DFT results

According to RPBE//rev-vdW-DF2, Si3H8 on TaSi2(10-12) with Si termination and an Cl precoverage of 7.9 per nm² (in-plane cell area 1.53 nm²) (remark: the same calculation in rev-vdW-DF2 missed its lab check on clean surfaces; the surface itself rearranges; the layer rearranges into a lower form than its reference; an adsorbed state may be short-lived; it may split as it lands; may include a further rebuilding of the surface; the clean surface was searched harder than the layer; it binds differently on the clean surface) has an adsorption energy difference from the bare surface (positive if weaker) of 0.32 eV.